alpha-ZrNCl [Pmmn]
functional: r2SCAN, of the electrons alone
double refraction: 0.546
optical refractive index: 2.217

ZnNbOCl4 [Cm, #8]
functional: r2SCAN, of the electrons alone
double refraction: 0.388
optical refractive index: 2.042

AcScO3 [R3m, #160]
functional: r2SCAN, of the electrons alone, at long wavelengths
double refraction: 0.041
optical refractive index: 2.005

GaTeCl [Pnnm, #58]
functional: r2SCAN, of the electrons alone
double refraction: 0.517
optical refractive index: 2.364

TlSnF3 [P4/nmm, #129]
functional: r2SCAN, of the electrons alone, at long wavelengths
double refraction: 0.058
optical refractive index: 1.919

ScTeCl [Cmcm, #63]
functional: r2SCAN, of the electrons alone, at long wavelengths
double refraction: 1.003
optical refractive index: 2.688

TlReO4 [I41/a]
functional: r2SCAN, of the electrons alone, at long wavelengths
double refraction: 0.033
optical refractive index: 1.942

ScOF [Imma, #74]
functional: HSE06, of the electrons alone, at long wavelengths
double refraction: 0.315
optical refractive index: 1.685